LAK on r2SCAN geometries run on a-InGaZnO (In:Ga:Zn = 1:1:2), O atom (bonded to 2 In and 2 Zn; 3.36 Å from the defect) at an O vacancy (charge +2; the missing O was bonded to 1 Ga and 2 Zn; nearest metals Zn at 2.4 Å, Zn at 2.5 Å, Ga at 3.0 Å, Zn at 3.6 Å and Zn at 3.6 Å) (remark: such values missed their lab check; a learned potential made the glass) finished: nuclear quadrupole coupling constant C_Q of ¹⁷O = 2.17 MHz
RPBE//rev-vdW-DF2 run on the reaction CH3CH(CH3)OH* → CH3CH(CH3)O* + H* on N/Ti-terminated TiN(100) finished: intrinsic activation energy of the surface step, from the adsorbed reactant = 0.48 eV, transition-state energy relative to the gas-phase reactant = 0.40 eV
DFT (r2SCAN) run on fcc Al Σ83(119)[11̄0] STGB (remark: not checked against measurements) finished: work of separation = 1.63 J/m^2
harmonic transition-state theory on rev-vdW-DF2 run on reaction cyclo[CH2CH2CH2CHCH]* → cyclo[CH2CH2CHCHCH]* + H* on Si-terminated TiSi(210) (axes b < c < a) (remark: this method missed its lab check on barriers) finished: log10 of the forward rate coefficient in s⁻¹ at 200 °C = 6.1, log10 of the forward rate coefficient in s⁻¹ at 300 °C = 7.1, log10 of the forward rate coefficient in s⁻¹ at 400 °C = 7.9, log10 of the reverse rate constant in s⁻¹ at 300 °C, per site at unit coverages = 10.4, base-10 logarithm of the reactive sticking coefficient at 300 °C = -2.7
rev-vdW-DF2//r2SCAN+rVV10 run on AlN(0001) with 3/4 ML NH₂ and 1/4 ML NH₃ on the top-layer Al atoms, reaction Mo(cht)(CO)3 → Mo(cht)(CO)2* + CO (Mo(cht)(CO)3 = tricarbonyl(cycloheptatriene)molybdenum), 1.00 nm² surface unit cell (remark: r2SCAN+rVV10 missed its lab check on barriers; the polar slab has an unscreened field) finished: energy barrier with respect to the adsorbed state = 1.78 eV, ETS − E(separated reactants) = 1.18 eV
r2SCAN + transition-state theory with a kT/h prefactor run on a regular Ge-O bond near the interface of GeO2 on Ge(001), 1.4 Å into the amorphous GeO2 from interface 1, total charge 0, reaction: Ge-O + HF → Ge-F + H-O (remark: one path at one site in one model; may include a change elsewhere in the stack; the bonds that change differ from those named; more than one step, with one saddle converged; not checked against measurements) finished: log10 of the backward rate constant in s⁻¹, including ZPE correction, at 125 °C = 6.0, log10 of the backward rate constant in s⁻¹, including ZPE correction, at 400 °C = 9.1
transition-state theory on rev-vdW-DF2//r2SCAN+rVV10 run on a-Al₂O₃ slab with 7.2 surface OH per nm², reaction [C6H6N]* + Mo(CO)6 → [C6H6N]Mo(CO)5* + CO at a full inhibitor layer of aniline (bound by aniline + OH* → C6H6N* + H2O; 4.5 per nm²), less one molecule per cell,, 1.11 nm² periodic slab, gas held at 10 Pa (remark: not checked against measurements; one patch of a glass that a learned potential made; the slab has a lower form; with estimated vibrations) finished: Arrhenius activation energy Ea with the adsorbed state as initial state, T = 250 °C = 1.91 eV, lg(k/s⁻¹) for the reaction starting from the adsorbed state, 250 °C = -6.1, common logarithm of the rate coefficient for the reverse process (per second) at 250 °C = 6.0, log10 of the reactive sticking coefficient at 250 °C = -19.6
HSE06-D3(BJ)//r2SCAN+rVV10 run on Si0.5Ge0.5(100)-(2×1), with one H on each dimer atom, etch step (*Si)SiH3 + *Ge-H → *Si + *Ge + SiH4(g) (SiH4 leaving, with a neighbour's H; once the site has reacted with 2 H2), at the Si that starts bonded to H at 1.48, H at 1.48, H at 1.49 and Si at 2.35 Å, whose 2.35 Å bond breaks, 1.22 nm² cell (remark: its k-points omit Γ, so the gap may be too wide; one random arrangement of the alloy) finished: computed pre-reaction bandgap of the thin slab with surface states = 2.20 eV, slab HOMO energy vs. vacuum before the reaction step = -5.31 eV, lowest unoccupied orbital energy of the initial slab on the absolute vacuum scale = -3.11 eV, computed thin-slab band gap including surface states at the transition state = 0.92 eV
DFT (r2SCAN) run on 4H-SiC (P63mc), Au on Si's site, in its lowest form at each charge (remark: not checked against measurements) finished: V_rel (q = 0) = 9.0 Å3, biaxial strain coefficient of the formation energy, (001) plane, tensile strain positive, charge state q = 0 = -227 meV/%, strain derivative of the defect formation energy under uniaxial tension along [100], charge state 0 = -91 meV/%
ωB97M-V//ωB97X-D3(BJ) run on unimolecular decomposition of ZrOF₂(g) to ZrF₂(g) and O(g) (remark: not checked against measurements; a ground state's spin is unsure) finished: BDE at 0 K = 7.47 eV
ωB97M-V/SMD//B3LYP-D4 run on first transition state in the aqueous cleavage of the Si-O bond of Si(OSiH3)2(OH)-OSiH3 (a cluster model of SiO2) by water (helped by NH4⁺), 3 further explicit waters, etchant at 1 mol/L, associative path; at this point: Si-O forms and 2 H transfers finished: Wiberg bond order between the central Si and the leaving O = 0.66, partial charge on the central Si from IAO population analysis = 1.85 e, intrinsic atomic orbital (IAO) charge of the departing oxygen = -1.02 e, Wiberg index of the developing Si···O bond = 0.49
HSE06 on r2SCAN geometries run on a-InGaZnO (In:Ga:Zn = 3:2:1), In atom (bonded to 5 O at 2.09 to 2.27 Å), quenched sample no. 1, free of defects (remark: such values missed their lab check, which had only other elements; a learned potential made the glass) finished: indium-115 quadrupolar coupling C_Q = 285 MHz
r2SCAN+rVV10 with HSE06 band edges + a hydrogenic model with r2SCAN's band mass run on zinc-blende indium monoarsenide, cadmium substitutional on indium, optimal growth conditions for doping, Cd at -0.19 eV and In at -0.62 eV on a chemical-potential scale where the pure elements are 0 (remark: not checked against measurements) finished: defect formation energy ΔHD,q (q = 0, EF = EV) = 0.73 eV
r2SCAN+rVV10 run on rutile TiO₂ with 1 Ti replaced by Si in a supercell of 8 formula units, (110) film with in-plane lattice parameters fixed to those of SnO₂, P1 symmetry, ideal rutile axes ordered a ≤ b (remark: this method missed its lab check; for one orientation of the dopants; the cell is polar, so this may be a frozen ferroelectric's response; r2SCAN+rVV10 missed a lab check of how strain shifts anatase's soft mode; undoped rutile TiO2 comes out much too soft) finished: soft-mode frequency along the a axis = 76 cm^-1, frequency of the soft mode polarized along b = 108 cm^-1, wavenumber of the soft transverse optical phonon polarised along c = 76 cm^-1, soft-mode dielectric strength normalised to the sum over all polar phonons (E ∥ a) = 0.19, Δε_soft/ε_ion along b = 0.11, soft-mode share of the c-axis lattice permittivity = 0.24
HSE06-D3(BJ)//r2SCAN+rVV10 run on a-SiO₂ slab with 4.1 surface OH per nm², reaction O-H* + LaCp3 → O-La(C5H5)2* + CpH (LaCp3 = tris(cyclopentadienyl)lanthanum), 1.45 nm² surface unit cell (remark: r2SCAN+rVV10 missed its lab check on barriers; one patch of a glass that a learned potential made; the slab has a lower form) finished: energy barrier with respect to the adsorbed state = 0.79 eV, ETS − E(separated reactants) = -0.82 eV
transition-state theory on HSE06-D3(BJ)//r2SCAN+rVV10 run on amorphous InGaZnO₄ with an areal OH density of 6.9 groups/nm², reaction O-H* + O-SiH3* → (O)2SiH2* + H2 (later ligand exchange; following O-H* + SiH3(NiPr2) → O-SiH3* + HNiPr2; the grafted Si is bonded to one O of the surface), surface cell area 1.16 nm² (remark: r2SCAN+rVV10 missed its lab check on barriers; a higher saddle may lie on the way; may be largely strain; one patch of a glass that a learned potential made) finished: log10 k (k in s⁻¹) at 100 °C = -3.5, log10 k (k in s⁻¹) at 200 °C = -0.4, log10 k (k in s⁻¹) at 300 °C = 1.6, log10 k (k in s⁻¹) at 400 °C = 3.0